Calculated properties

hexagonal MoPt$_5$ (space group P$\bar{6}$2m, No. 189); PBEsol; lowest zone-centre optic mode frequency (negative when imaginary): 77.76 cm⁻¹